Computed values

We ran r²SCAN ΔSCF on r²SCAN+rVV10 geometries on a surface O atom (bonded to 2 Hf; accepting an H bond from O; 0.7 Å below the adsorbate-free surface's top heavy atom) beside reacted O3 (split into HO2 (with H from the slab, on Hf) and H2NO (with NH2 from the slab, with no bond to the surface)) on aminated monoclinic HfO2(001) (bridging NH2: 3.8 nm⁻², bridging OH: 3.8 nm⁻²) (θ = 0.95 nm⁻²) (remark: its lab check passed, but had no case like this; the surface is metastable, as it has a lower form; other products may be lower) and found that its binding energy Eb of the oxygen 1s level with respect to the vacuum level of the surface without adsorbates (calibrated to one measured line) is 534.06 eV, its ΔEB(O 1s) relative to the substrate line is -0.65 eV, its ΔBE_initial(O 1s) vs. substrate peak is -0.76 eV and its screening component of the substrate-referenced oxygen 1s binding-energy shift is 0.11 eV.

When a surface O atom (bonded to H and Si, and to In of the adsorbate; donating an H bond to O; 0.3 Å below the adsorbate-free surface's top heavy atom) beside intact adsorbed InMe2Cl on (101) surface of α-cristobalite SiO2 with a single-silanol density of 4.9 nm⁻² (θ = 0.61 nm⁻²) is calculated with HSE06 ΔSCF on r²SCAN+rVV10 geometries (remark: its lab check passed, but had no case like this), the binding energy Eb of the oxygen 1s level with respect to the vacuum level of the surface without adsorbates (calibrated to one measured line) is 538.99 eV and the ΔEB(O 1s) relative to the substrate line is 1.03 eV.